DFT results

compound  system  method  remark  result
α-quartz SiO2  Zn_Si defect, charge -1, spin 1/2, about C2 symmetry, nucleus: O with 1 Si at 1.59 Å and 1 Zn at 1.86 Å, with the most spin, mean of 4 alike  PBEsol on HSE06 geometries  the sign means little, as η is near 1  quadrupole coupling eQVzz/h of ¹⁷O 4.15 MHz
amorphous phase of InGaZnO4 (270 K/ps quench)  O atom (bonded to 2 In and 1 Ga; 2.52 Å from the defect) at an O vacancy holding two H (charge 0; as two H on metals; the missing O was bonded to 2 In and 2 Ga; nearest metals Ga at 1.8 Å, In at 2.1 Å, Ga at 2.4 Å, In at 2.5 Å and In at 3.6 Å)  DFT-r2SCAN  such values missed their lab check; a learned potential made the glass  quadrupole coupling C_Q of ¹⁷O 4.68 MHz; field-gradient asymmetry η 0.30